DFT results

According to r2SCAN, La4Y2O9 (C2/m) has a ρ_calc of 6.10 g/cm3, a ΔE vs. competing phases of 20 meV atom⁻¹ and a cohesive energy per atom of 7.03 eV/atom. Experimentally, BiFeO3 (R3c) has a density of 8.4 g/cm³. At the r2SCAN+rVV10 level, bismuth ferrite (Cc) shows a ρ_calc of 7.52 g/cm3 and a cohesive energy per atom of 4.65 eV/atom. According to r2SCAN+rVV10, Zn2GaO3(NO3) (P-1) has a ρ_calc of 4.35 g/cm3, a ΔE vs. competing phases of 70 meV atom⁻¹ and a cohesive energy per atom of 4.10 eV/atom. According to r2SCAN, Bi₂PdSr (I4/mmm) (spin polarization neglected) has a ρ_calc of 8.84 g/cm3, a cohesive energy per atom of 3.27 eV/atom and an electronic density of states at the Fermi level N(E_F) of 0.291 per eV per atom.